First-principles data

Task: estimate the collision-limit rate theory on r²SCAN-D4//ωB97X-D3(BJ) result for the gas-phase protolysis IrCl(CO)3 + HCOOH → Ir(HCOO)(CO)3 + HCl (remark: the same calculation in ωB97M-V missed its lab check on rates; no saddle was found, and the real rate may be far lower; a second search found a slower path, over a saddle).
Answer: log10 of an upper bound on the rate constant in cm³ molecule⁻¹ s⁻¹ (100 °C, high-pressure limit) -15.7, log10 of an upper bound on the rate constant in cm³ molecule⁻¹ s⁻¹ (200 °C, high-pressure limit) -14.6, log10 of an upper bound on the rate constant in cm³ molecule⁻¹ s⁻¹ (300 °C, high-pressure limit) -13.9 and log10 of an upper bound on the rate constant in cm³ molecule⁻¹ s⁻¹ (400 °C, high-pressure limit) -13.4

Task: estimate the collision-limit rate theory on ωB97M-V//ωB97X-D3(BJ) result for the gas-phase ligand exchange CoCl2 + AlH3 → CoHCl + AlH2Cl (remark: not checked against measurements; no saddle was found, and the real rate may be far lower; the pair may be trapped as a complex).
Answer: log10 of an upper bound on the rate constant in cm³ molecule⁻¹ s⁻¹ (100 °C, high-pressure limit) -9.4, log10 of an upper bound on the rate constant in cm³ molecule⁻¹ s⁻¹ (200 °C, high-pressure limit) -9.3, log10 of an upper bound on the rate constant in cm³ molecule⁻¹ s⁻¹ (300 °C, high-pressure limit) -9.3 and log10 of an upper bound on the rate constant in cm³ molecule⁻¹ s⁻¹ (400 °C, high-pressure limit) -9.2

Q: What does collision-limit rate theory on PW6B95-D3(BJ)//ωB97X-D3(BJ) give for ScBr3 + HI → ScBr2I + HBr (gas-phase protonolysis) (remark: the same calculation in ωB97M-V missed its lab check on rates; no saddle was found, and the real rate may be far lower)?
A: The log10 of an upper bound on the rate constant in cm³ molecule⁻¹ s⁻¹ (100 °C, high-pressure limit) is -10.8, the log10 of an upper bound on the rate constant in cm³ molecule⁻¹ s⁻¹ (200 °C, high-pressure limit) is -10.4, the log10 of an upper bound on the rate constant in cm³ molecule⁻¹ s⁻¹ (300 °C, high-pressure limit) is -10.2 and the log10 of an upper bound on the rate constant in cm³ molecule⁻¹ s⁻¹ (400 °C, high-pressure limit) is -10.1.

Q: What does collision theory for hard spheres 5 Å across give for the gas-phase oxidative addition Ru(cymene) + HCl → RuH(cymene)Cl (cymene: p-cymene) (remark: not checked against measurements; no saddle was found, and the real rate may be far lower; needs a change of spin, so may be far slower; may be far slower at low pressure)?
A: The log10 of an upper bound on the rate constant in cm³ molecule⁻¹ s⁻¹ (100 °C, singlet path, high-pressure limit) is -9.4, the log10 of an upper bound on the rate constant in cm³ molecule⁻¹ s⁻¹ (200 °C, singlet path, high-pressure limit) is -9.4, the log10 of an upper bound on the rate constant in cm³ molecule⁻¹ s⁻¹ (300 °C, singlet path, high-pressure limit) is -9.3 and the log10 of an upper bound on the rate constant in cm³ molecule⁻¹ s⁻¹ (400 °C, singlet path, high-pressure limit) is -9.3.

Task: estimate the collision theory for hard spheres 5 Å across result for gas-phase ligand exchange between RuF5 and AlCl3 to form RuClF4 and AlCl2F (remark: not checked against measurements; no saddle was found, and the real rate may be far lower; the pair may be trapped as a complex).
Answer: log10 of an upper bound on the rate constant in cm³ molecule⁻¹ s⁻¹ (100 °C, high-pressure limit) -9.6, log10 of an upper bound on the rate constant in cm³ molecule⁻¹ s⁻¹ (200 °C, high-pressure limit) -9.6, log10 of an upper bound on the rate constant in cm³ molecule⁻¹ s⁻¹ (300 °C, high-pressure limit) -9.5 and log10 of an upper bound on the rate constant in cm³ molecule⁻¹ s⁻¹ (400 °C, high-pressure limit) -9.5

Task: estimate the collision-limit rate theory on r²SCAN-D4//ωB97X-D3(BJ) result for gas-phase ligand exchange between MoCl4 and BH3 to form MoHCl3 and BH2Cl (remark: not checked against measurements; no saddle was found, and the real rate may be far lower).
Answer: log10 of an upper bound on the rate constant in cm³ molecule⁻¹ s⁻¹ (100 °C, high-pressure limit) -9.7, log10 of an upper bound on the rate constant in cm³ molecule⁻¹ s⁻¹ (200 °C, high-pressure limit) -9.4, log10 of an upper bound on the rate constant in cm³ molecule⁻¹ s⁻¹ (300 °C, high-pressure limit) -9.3 and log10 of an upper bound on the rate constant in cm³ molecule⁻¹ s⁻¹ (400 °C, high-pressure limit) -9.2

Task: estimate the collision-limit rate theory on CCSD(T)//ωB97X-D3(BJ) result for the bimolecular gas-phase abstraction step CH3 + SiH2I2 → CH3I + SiH2I (remark: this method's rates of abstraction were about tenfold off measurements; no saddle was found, and the real rate may be far lower; a second search found a slower path, over a saddle).
Answer: log10 of an upper bound on the rate constant in cm³ molecule⁻¹ s⁻¹ (100 °C, high-pressure limit) -18.1, log10 of an upper bound on the rate constant in cm³ molecule⁻¹ s⁻¹ (200 °C, high-pressure limit) -16.1, log10 of an upper bound on the rate constant in cm³ molecule⁻¹ s⁻¹ (300 °C, high-pressure limit) -14.8 and log10 of an upper bound on the rate constant in cm³ molecule⁻¹ s⁻¹ (400 °C, high-pressure limit) -13.9

Task: estimate the collision-limit rate theory on ωB97M-V//ωB97X-D3(BJ) result for the gas-phase ligand exchange YCl3 + BH3 → YHCl2 + BH2Cl (remark: not checked against measurements; no saddle was found, and the real rate may be far lower; the pair may be trapped as a complex).
Answer: log10 of an upper bound on the rate constant in cm³ molecule⁻¹ s⁻¹ (100 °C, high-pressure limit) -26.1, log10 of an upper bound on the rate constant in cm³ molecule⁻¹ s⁻¹ (200 °C, high-pressure limit) -22.1, log10 of an upper bound on the rate constant in cm³ molecule⁻¹ s⁻¹ (300 °C, high-pressure limit) -19.6 and log10 of an upper bound on the rate constant in cm³ molecule⁻¹ s⁻¹ (400 °C, high-pressure limit) -17.7

Q: What does collision-limit rate theory on PW6B95-D3(BJ)//ωB97X-D3(BJ) give for the gas-phase reaction between ScCl3 and SiCl2 yielding the insertion product Sc(SiCl3)Cl2 (remark: the same calculation in ωB97M-V missed its lab check on rates; no saddle was found, and the real rate may be far lower; may be far slower at low pressure)?
A: The log10 of an upper bound on the rate constant in cm³ molecule⁻¹ s⁻¹ (100 °C, high-pressure limit) is -9.5, the log10 of an upper bound on the rate constant in cm³ molecule⁻¹ s⁻¹ (200 °C, high-pressure limit) is -9.5, the log10 of an upper bound on the rate constant in cm³ molecule⁻¹ s⁻¹ (300 °C, high-pressure limit) is -9.5 and the log10 of an upper bound on the rate constant in cm³ molecule⁻¹ s⁻¹ (400 °C, high-pressure limit) is -9.4.

Task: estimate the collision-limit rate theory on PW6B95-D3(BJ)//ωB97X-D3(BJ) result for gas-phase ligand exchange between TaF5 and Zn(C2H5)2 to form Ta(C2H5)F4 and Zn(C2H5)F (remark: not checked against measurements; no saddle was found, and the real rate may be far lower).
Answer: log10 of an upper bound on the rate constant in cm³ molecule⁻¹ s⁻¹ (100 °C, high-pressure limit) -14.7, log10 of an upper bound on the rate constant in cm³ molecule⁻¹ s⁻¹ (200 °C, high-pressure limit) -13.4, log10 of an upper bound on the rate constant in cm³ molecule⁻¹ s⁻¹ (300 °C, high-pressure limit) -12.6 and log10 of an upper bound on the rate constant in cm³ molecule⁻¹ s⁻¹ (400 °C, high-pressure limit) -12.0

Task: estimate the collision theory for hard spheres 5 Å across result for the gas-phase oxidative addition MoHCp(CO)2 + SiH4 → MoH2(SiH3)Cp(CO)2 (remark: not checked against measurements; no saddle was found, and the real rate may be far lower; may be far slower at low pressure).
Answer: log10 of an upper bound on the rate constant in cm³ molecule⁻¹ s⁻¹ (100 °C, high-pressure limit) -9.4, log10 of an upper bound on the rate constant in cm³ molecule⁻¹ s⁻¹ (200 °C, high-pressure limit) -9.3, log10 of an upper bound on the rate constant in cm³ molecule⁻¹ s⁻¹ (300 °C, high-pressure limit) -9.3 and log10 of an upper bound on the rate constant in cm³ molecule⁻¹ s⁻¹ (400 °C, high-pressure limit) -9.3

Q: What does collision-limit rate theory on CCSD(T)//ωB97X-D3(BJ) give for InF3 + CH3OH → In(CH3O)F2 + HF (gas-phase protonolysis) (remark: the same calculation in ωB97M-V missed its lab check on rates; no saddle was found, and the real rate may be far lower)?
A: The log10 of an upper bound on the rate constant in cm³ molecule⁻¹ s⁻¹ (100 °C, high-pressure limit) is -11.7, the log10 of an upper bound on the rate constant in cm³ molecule⁻¹ s⁻¹ (200 °C, high-pressure limit) is -11.2, the log10 of an upper bound on the rate constant in cm³ molecule⁻¹ s⁻¹ (300 °C, high-pressure limit) is -10.9 and the log10 of an upper bound on the rate constant in cm³ molecule⁻¹ s⁻¹ (400 °C, high-pressure limit) is -10.6.